First-principles data

1. trigonal Al2Ge2Yb (P-3m1, #164), (0001) face, 20.2 Å thick: r²SCAN+SOC work function 4.05 eV
2. Co2Pt (Pnma), (100) surface, 7.7 Å film: HSE03 (remark: doubtful: the cells may be in different spin or electronic states, so their differences needn't come from the stated change) work function 4.54 eV
3. N3Sc2Zr2, slab model of the (001) surface, thickness: approx. 11 Å, indexing: ordered cell, substitution: Hf for outermost Zr: HSE06 work function 3.65 eV
4. tetragonal Al2PtYZn (I4mm, #107), (100) face, 12.2 Å thick: rev-vdW-DF2 work function 4.45 eV